Computed values

Crystal & Space group & System & Method & Remark & Formation energy [eV] \\
\hline
Cu7Sn & #225 & neutral Cu-on-Sn antisite defect, 32-atom cell, Sn-rich & AM05 & doubtful: it includes the strain energy of another functional's geometry & -0.4 \\
YbCd2Sb2 & #164 & neutral C interstitial, 30-atom cell, from the pure elements & MS-B86bl & doubtful: it includes the strain energy of another functional's geometry & 6.5 \\
ordered Sn0.25Si1.25Ge0.5C & #25 & neutral Si-site vacancy (site 5 of 5), 48-atom cell, from the pure elements & r²SCAN & - & -1.2 \\
SrGa2O4 & #40 & neutral O-site vacancy (site 1 of 3), 42-atom cell, from the pure elements & r²SCAN & - & 4.2 \\
RuRh2Al3 & #123 & neutral Al-site vacancy (14-fold site), 24-atom cell, from the pure elements & OFR2 & doubtful: it includes the strain energy of another functional's geometry & 4.1 \\
CaLaPt2Ni6B2 & P6/mmm & neutral B-on-Pt antisite, 36-atom cell, from the pure elements & HSE06 & doubtful: it includes the strain energy of another functional's geometry & 2.5 \\
ordered AlAs0.25Sb0.75 & #121 & neutral As-on-Al antisite defect (site 2 of 2), 32-atom cell, from the pure elements & r²SCAN & - & 1.9 \\
CaPt3Cu2 & #191 & neutral Cu-site vacancy, 36-atom cell, from the pure elements & r2SCAN+D3(BJ) & - & 1.0 \\
Ta2MoN3 & #187 & neutral Mo-site vacancy, 24-atom cell, from the pure elements & PBEsol & - & 1.0 \\
CaLa3Se4 & #65 & neutral Se-site vacancy (next to 1 Ca and 5 La), 32-atom cell, from the pure elements & r²SCAN & - & 5.0 \\
MgRh2NiC & P4/mmm & neutral Rh vacancy, 30-atom cell, from the pure elements & optPBE-vdW & doubtful: it includes the strain energy of another functional's geometry & 1.2 \\
MnNiCu2 & #123 & neutral H interstitial, 32-atom cell, from the pure elements & PBEsol & - & 0.0 \\
kieserite-type H2NiSeO5 & - & neutral O-site vacancy (next to 2 H), 36-atom cell, from the pure elements & MS-B86bl & doubtful: it includes the strain energy of another functional's geometry & 3.6 \\
MnFe4CoNi2 & #10 & neutral Fe-site vacancy (next to 2 Co, 4 Fe, 2 Mn and 4 Ni), 32-atom cell, from the pure elements & PBEsol & doubtful & 2.2 \\
Sr2Zn3Ga5 & #115 & neutral H interstitial, 30-atom cell, from the pure elements & PET-MAD-S 1.6 (machine-learned potential) & - & 0.0 \\
Nb4AuSiC2 & #187 & neutral Si-site vacancy, 32-atom cell, from the pure elements & HSE06 & doubtful: it includes the strain energy of another functional's geometry & 2.0 \\
Cd3Hg3S5Te & #156 & neutral native Cd interstitial, 36-atom cell, from the pure elements & PBEsol & - & 0.9 \\
Ba2CuTeO6 & #139 & neutral native O interstitial, 30-atom cell, from the pure elements & PBEsol & - & 1.5 \\
CsCu4Se3 & #123 & neutral Se-site vacancy (4-fold site), 32-atom cell, from the pure elements & PET-OMAD-S (machine-learned potential) & - & 2.4 \\
Sn5Ge5Si6 & P1 & neutral Ge vacancy (site 2 of 5), 32-atom cell, from the pure elements & SevenNet-l3i5+D3(BJ) (machine-learned potential) & - & 0.6 \\
W3ReS2Se6 & #6 & neutral W-site vacancy (site 1 of 3), 24-atom cell, from the pure elements & r2SCAN+rVV10 & - & 5.0 \\
Ga6N3P2As & #6 & neutral Li interstitial, 24-atom cell, from the pure elements & r²SCAN & - & 0.5 \\
La2Pt3Zn4In & P-4m2 & neutral La interstitial, 30-atom cell, from the pure elements & r²SCAN & - & 3.2 \\
Sn2HgS3 & I4/mmm & neutral Hg vacancy, 30-atom cell, from the pure elements & PBEsol & - & 0.0 \\